a search for hops corrected in HSE06 (with a learned potential, which alone relaxed some or all structures) run on Li3BiBr6 in C2 (remark: here with no correction for the supercell's size) finished: E_m(V_Br) along the lowest-barrier path (HSE06) = 0.318 eV
a search for hops corrected in HSE06 (with a learned potential, which alone relaxed some or all structures) run on DyBiBr6 in R3, ion: Br, by: vacancy, directions: 1 (remark: here with no correction for the supercell's size) finished: E_m(V_Br) along the lowest-barrier path (HSE06) = 0.678 eV
a search for hops corrected in HSE06 (with a learned potential, which alone relaxed some or all structures) run on PbLa2Br2 in P-3m1 (remark: here with no correction for the supercell's size) finished: E_m(V_Br) along the lowest-barrier path (HSE06) = 0.402 eV